Computed values

Q: What does rev-vdW-DF2 give for subsurface interstitial N under the Si-terminated C54-TiSi2(111) surface (axes a < b < c, 1.5 N atoms/nm², most stable site up to 2.15 Å deep) (remark: the clean surface is partly reconstructed)?
A: The z(N) − z(top atoms of clean surface) is -0.73 Å, the N–Si nearest-neighbour distance is 1.84 Å, the N–Ti nearest-neighbour distance is 1.97 Å and the Bader charge on N is -1.99 e.